First-principles data

[HSE06] c-silicon, C_{Si}-v_{Si} complex, charge +1, spin 1/2, about C3v symmetry, nucleus: Si with 4 Si at 2.35 to 2.38 Å, 3.4 Å from the atom with the most spin, mean of 3 alike (remark: sensitive to the k-mesh; the isotropic part lacks core polarization): ²⁹Si principal hyperfine coupling constant (smallest in magnitude) = -25.3 MHz, ²⁹Si hyperfine parameter A2 (principal values ordered by magnitude) = -26.0 MHz, largest-magnitude principal component of A(²⁹Si) = -46.7 MHz
[HSE06] 3C-silicon carbide, v_{C}-v_{Si} complex, 3C polytype, charge 0, spin 1, about C3v symmetry, nucleus: Si with 4 C at 1.83 to 1.91 Å, 1.83 Å from the atom with the most spin, mean of 3 alike (remark: the isotropic part lacks core polarization): ²⁹Si principal hyperfine coupling constant (smallest in magnitude) = 12.3 MHz, ²⁹Si hyperfine parameter A2 (principal values ordered by magnitude) = 12.4 MHz, largest-magnitude principal component of A(²⁹Si) = 12.8 MHz